First-principles data

| Crystal | Symmetry | Case | Theory | Remark | Result |
|---|---|---|---|---|---|
| alpha-quartz SiO2 | P3221 | C on Si's site next to P on Si's site, charge +1, C1 symmetry, local vibrational mode: the highest of 4 | r2SCAN | its lab check passed, but had no case like this | harmonic frequency ω 1534 1/cm; harmonic wavenumber ν̃ with the defect's carbon-12 atom replaced by carbon-13 1494 1/cm; harmonic vibrational frequency with ¹⁸O substituted for ¹⁶O at an O site 1.27 Å from the defect C atom 1520 1/cm |
| H/Si(100)-(2×1) at 1 ML coverage (one H on each dimerized Si) | - | band of the O-C stretch of CH3 bonded to O (mixed with the skeletal bend at Si bonded to C, two O and Si; 3 modes per cell) at the reacting site after the step Si-H* + Si(nPr)(OMe)3 → Si-Si(nPr)(OMe)2* + MeOH, in-plane cell area of 1.2 nm² | r²SCAN+rVV10 | the product may have lower forms | harmonic vibrational frequency (intensity-weighted average) 1087 1/cm; harmonic frequency of the deuterated isotopologue (D replacing H) 1039 1/cm |